Formula; Space group; Case; Functional; Remark; Result; lab value
FrRbK2Cl4; P2/m; fixed CsRbK2Cl4 cell; HSE06+BSE; -; median optical excitation energy 8.935 eV; -
Hg4Zn3Se2Te5; R3m; -; PET-OMat-S (machine-learned potential); -; E_form -0.29 eV/atom; -
BaCaAl4O8; Pm; -; DFT-PBEsol; -; V/N 11.3 Å³ per atom; -
rock-salt zinc(II) oxide; Fm-3m; -1% [111] uniaxial strain; DFT-HSE06; doubtful; reciprocal of the direction-averaged inverse hole effective mass 0.740 m0; unstrained ZnO (P63mc): hole mass = 0.59 m_e (overall value)
In2Al4Sb3As3; P3m1; -; r2SCAN+D3(BJ); doubtful: the gap is so narrow that the bands may be crossed or inverted; theoretical bandgap energy 0.12 eV; -
Sr2Fe3O5; Cmmm; spins alternating (001) planes; DFT-HSE06; -; total magnetic moment per atom 0.00 μB per atom; -
Zn2Si2P3Bi; C2; -; DFT-PBEsol; without LO-TO splitting; highest optical phonon frequency at Γ 461 1/cm; -
carbon dioxide; R-3c; at 1 GPa; r2SCAN+D3(BJ); -; lowest zone-center optical phonon frequency (negative if imaginary) 38.24 1/cm; -
W2GaC; P6_3/mmc; -; PET-OMAD-S (machine-learned potential); -; E_form 0.03 eV/atom; -
LiAlSiGeO6; P2; +0.5% biaxial strain in the (010) plane; LAK; -; conduction-band effective mass 0.51 m0; -
Mg2Cu; P-3m1; -; r2SCAN+D3(BJ); -; DOS within ~0.2 eV of E_F 0.336 states/eV per atom; -
CoPtNi2Si4; Pmm2; -; RPA@r2SCAN; doubtful: it includes the strain energy of another functional's geometry; E_form -0.37 eV/atom; -